Calculated properties

Within LAK on r2SCAN geometries, an In atom (with a share of the trapped electrons; neighbours O at 2.06, 2.14 and 2.17 Å; nearest metal In at 2.84 Å; 1.57 Å from the defect) at an O vacancy holding one H (charge -1; as H on metal; the missing O was bonded to 2 In and 1 Zn; nearest metals In at 1.6 Å, In at 1.8 Å, Zn at 2.2 Å, Zn at 2.6 Å and In at 3.4 Å) in InGaZnO4 (amorphous, low density, 5.24 g/cm³) (remark: such values missed their lab check, which had only other elements; a learned potential made the glass; metals trap two of the electrons, and in HSE06 such forms are almost never as stable as charge +1) is found to have a QCC C_Q for In-115 of 299 MHz and an electric-field-gradient (EFG) asymmetry η of 0.30.